First-principles data

When an O atom (bonded to 4 In; 3.59 Å from the defect) at an O vacancy (charge 0; the missing O was bonded to 2 In and 1 Zn; nearest metals In at 1.6 Å, In at 1.9 Å, Zn at 3.4 Å, Zn at 3.4 Å and Zn at 3.5 Å) in amorphous InGaZnO4 of low density (5.53 g/cm³) is calculated with LAK on r²SCAN geometries (remark: such values missed their lab check; a learned potential made the glass), the C_Q(¹⁷O) is 2.09 MHz.